## Ir (Fm-3m), free-standing (111) slab, 1.11 nm thick,, 5-atomic-layer slab, ordered H adsorption on the top side at a coverage of 7.8 × 10¹⁴ atoms/cm², conduction along [1-21] at 300 K
PBEsol on rescaled r²SCAN geometries results
remark: not checked against measurements
ballistic conductance per unit width at E − E<sub>F</sub> = -0.2 eV: 22.3 G₀/nm
ballistic conductance per unit width at E − E<sub>F</sub> = -0.1 eV: 22.8 G₀/nm
ballistic conductance per unit width at E − E<sub>F</sub> = +0.1 eV: 20.2 G₀/nm
ballistic conductance per unit width at E − E<sub>F</sub> = +0.2 eV: 21.0 G₀/nm

## RuAl (Pm-3m), free-standing (110) slab, 2.95 nm thick,, d = 14 ML, current parallel to [1-10], T = 300 K
PBEsol on rescaled r²SCAN geometries results
remark: not checked against measurements; functionals differ widely on its moments
ballistic conductance per unit width at E − E<sub>F</sub> = -0.2 eV: 39.2 G₀/nm
ballistic conductance per unit width at E − E<sub>F</sub> = -0.1 eV: 37.5 G₀/nm
ballistic conductance per unit width at E − E<sub>F</sub> = +0.1 eV: 32.5 G₀/nm
ballistic conductance per unit width at E − E<sub>F</sub> = +0.2 eV: 28.7 G₀/nm

## CoAl (Pm-3m), free-standing (100) slab, 0.42 nm thick,, 3 atomic layers, Al-terminated on both sides, T = 300 K, transport along [011]
r²SCAN on rescaled PBEsol geometries results
remark: not checked against measurements
ballistic conductance per unit width at E − E<sub>F</sub> = -0.2 eV: 4.95 G₀/nm
ballistic conductance per unit width at E − E<sub>F</sub> = -0.1 eV: 5.07 G₀/nm
ballistic conductance per unit width at E − E<sub>F</sub> = +0.1 eV: 5.12 G₀/nm
ballistic conductance per unit width at E − E<sub>F</sub> = +0.2 eV: 5.54 G₀/nm

## TiSi2 (Fddd), free-standing 0.62 nm thick (010) film, with a the shortest axis and c the longest, 9 atomic layers, both faces Si-terminated and cut 0.72 Å above the next Ti layer, 300 K, current along [10-1]
r²SCAN results
remark: not checked against measurements
ballistic conductance divided by width (G<sub>b</sub>/W): 3.70 G₀/nm
Sharvin conductance per unit area: 0.465 ×10¹⁵ S/m²
ballistic conductance per unit area normalised by its bulk value: 0.797
conductivity normalised by its bulk value at the same constant τ: 0.440

## Rh (Fm-3m), free-standing (111) slab, 3.08 nm thick,, d = 14 ML, current parallel to [1-21], T = 300 K
RPBE on rescaled r²SCAN geometries results
remark: not checked against measurements; functionals differ widely on its moments
ballistic conductance divided by width (G<sub>b</sub>/W): 70.2 G₀/nm
Sharvin conductance per unit area: 1.75 ×10¹⁵ S/m²
ballistic conductance per unit area normalised by its bulk value: 0.775
conductivity normalised by its bulk value at the same constant τ: 0.650

## Os (P6<sub>3</sub>/mmc), free-standing (0001) slab, 4.97 nm thick,, d = 23 ML, current parallel to [11-20], T = 300 K
RPBE on rescaled r²SCAN geometries results
remark: not checked against measurements
ballistic conductance per unit width at E − E<sub>F</sub> = -0.2 eV: 75.9 G₀/nm
ballistic conductance per unit width at E − E<sub>F</sub> = -0.1 eV: 75.7 G₀/nm
ballistic conductance per unit width at E − E<sub>F</sub> = +0.1 eV: 79.1 G₀/nm
ballistic conductance per unit width at E − E<sub>F</sub> = +0.2 eV: 79.4 G₀/nm

## Cu (Fm-3m), free-standing (100) slab, 5.01 nm thick,, d = 28 ML, current parallel to [011], T = 300 K
RPBE on rescaled r²SCAN geometries results
remark: not checked against measurements
ballistic conductance divided by width (G<sub>b</sub>/W): 73.7 G₀/nm
Sharvin conductance per unit area: 1.11 ×10¹⁵ S/m²
ballistic conductance per unit area normalised by its bulk value: 0.993
conductivity normalised by its bulk value at the same constant τ: 0.965

## MoP (P-6m2), free-standing (0001) slab, 1.75 nm thick,, 11-atomic-layer slab, Mo termination on both surfaces, ordered N overlayer adsorbed on the upper one at a coverage of 5.5 atoms/nm², 300 K, current ∥ [1-100]
PBEsol + non-self-consistent spin-orbit coupling on rescaled r²SCAN geometries results
remark: not checked against measurements
ballistic conductance per unit width at E − E<sub>F</sub> = -0.2 eV: 12.0 G₀/nm
ballistic conductance per unit width at E − E<sub>F</sub> = -0.1 eV: 11.3 G₀/nm
ballistic conductance per unit width at E − E<sub>F</sub> = +0.1 eV: 10.4 G₀/nm
ballistic conductance per unit width at E − E<sub>F</sub> = +0.2 eV: 10.4 G₀/nm

## Al (Fm-3m), free-standing (110) slab, 0.71 nm thick,, d = 5 ML, current parallel to [1-10], T = 300 K
r²SCAN results
remark: not checked against measurements
ballistic conductance divided by width (G<sub>b</sub>/W): 12.2 G₀/nm
Sharvin conductance per unit area: 1.34 ×10¹⁵ S/m²
ballistic conductance per unit area normalised by its bulk value: 0.974
conductivity normalised by its bulk value at the same constant τ: 0.928

## CoSi<sub>2</sub> (Fm-3m), free-standing (111) slab, 0.61 nm thick,, 6 atomic planes, both sides ending in Si 0.77 Å above the adjacent Co plane as cut, ordered O overlayer adsorbed on the upper side at 8.2 atoms nm⁻², current in the [10-1] direction at 300 K
r²SCAN results
remark: not checked against measurements
ballistic conductance divided by width (G<sub>b</sub>/W): 5.96 G₀/nm
Sharvin conductance per unit area: 0.753 ×10¹⁵ S/m²
ballistic conductance per unit area normalised by its bulk value: 0.942
conductivity normalised by its bulk value at the same constant τ: 0.545
ballistic conductance ratio G/G<sub>clean</sub> (same crystallographic direction): 0.709

## Mo (Im-3m), free-standing (100) slab, 2.37 nm thick,, d = 15 ML, current parallel to [001], T = 300 K
r²SCAN results
remark: not checked against measurements
ballistic conductance divided by width (G<sub>b</sub>/W): 24.4 G₀/nm
Sharvin conductance per unit area: 0.798 ×10¹⁵ S/m²
ballistic conductance per unit area normalised by its bulk value: 0.648
conductivity normalised by its bulk value at the same constant τ: 0.410

## Ru (P63/mmc), free-standing 2.99 nm thick (0001) film, 14 atomic layers, 300 K, current along [1-100]
PBEsol + non-self-consistent spin-orbit coupling on rescaled r²SCAN geometries results
remark: not checked against measurements
ballistic conductance divided by width (G<sub>b</sub>/W): 56.3 G₀/nm
Sharvin conductance per unit area: 1.47 ×10¹⁵ S/m²
ballistic conductance per unit area normalised by its bulk value: 1.04
conductivity normalised by its bulk value at the same constant τ: 0.924